Computed values

When a neutral Si vacancy defect (next to 1 Ge and 3 Sn) in Sn2GeSi (P3m1) (calculated in a cell of 32 atoms) is calculated with DFT-PBEsol, the density of states within about 0.4 eV of the Fermi level is 0.237 states/eV per atom.

When Hf4CN3 (Cmmm) is calculated with DFT-r2SCAN, the density of states within about 0.4 eV of the Fermi level is 0.250 states/eV per atom.

We ran DFT-PBEsol on Ag2CdTiO4 (P-3m1) and found that its density of states within about 0.4 eV of the Fermi level is 0.708 states/eV per atom.

When a neutral Co vacancy in ZrCo2 (Fd-3m) (24-atom cell) is calculated with DFT (LDA), the density of states within about 0.4 eV of the Fermi level is 1.268 states/eV per atom.

When Cd substituting for Al (site 1 of 5) in NbWAl10 (P312) (10% Cd) is calculated with DFT-r2SCAN, the density of states within about 0.4 eV of the Fermi level is 0.434 states/eV per atom.

When Sn7GeSi4C4 (Cm) is calculated with DFT-r2SCAN, the density of states within about 0.4 eV of the Fermi level is 0.311 states/eV per atom and the energy of mixing from Ge2SiC and Sn2SiC in the Pmn21 structure is 0.242 meV/atom.

When Pd3Pt3Ga2 (Fmmm) is calculated with DFT-PBEsol (remark: doubtful), the density of states within about 0.4 eV of the Fermi level is 0.726 states/eV per atom.

We ran DFT-PBEsol on Hf substituting for Y in YRu2Si2 (I4/mmm) (1 in 5) and found that its density of states within about 0.4 eV of the Fermi level is 0.496 states/eV per atom.

When Hf4CN2 (Cmme) is calculated with DFT-PBEsol, the density of states within about 0.4 eV of the Fermi level is 0.466 states/eV per atom.

When Se on the Bi site (next to 3 Ga and 1 In) in InGaBi2 (R3m) (dopant: Se, 25%) is calculated with DFT-PBE, the density of states within about 0.4 eV of the Fermi level is 0.233 states/eV per atom.

When a neutral N vacancy in ScCu2N2I (P-6m2) (24-atom cell) is calculated with DFT (LDA), the density of states within about 0.4 eV of the Fermi level is 0.471 states/eV per atom.

We ran DFT-r2SCAN on Ta4NbN5 (Amm2) and found that its density of states within about 0.4 eV of the Fermi level is 0.050 states/eV per atom.

We ran r2SCAN+rVV10 on HfMoS4 (Cm) (remark: doubtful) and found that its density of states within about 0.4 eV of the Fermi level is 0.138 states/eV per atom.

We ran DFT-r2SCAN on a neutral O vacancy defect (site 3 of 3) in NbTi3O8 (Cmmm) (calculated in a cell of 24 atoms) and found that its density of states within about 0.4 eV of the Fermi level is 0.418 states/eV per atom.

We ran DFT-PBEsol on Ru4GeB (P4mm) and found that its density of states within about 0.4 eV of the Fermi level is 0.802 states/eV per atom.

We ran DFT-PBE on Ta3NbAs4P4 (Cm) and found that its density of states within about 0.4 eV of the Fermi level is 0.131 states/eV per atom and its energy of mixing from NbAsP and TaAsP in the Cm structure is 4.379 meV/atom.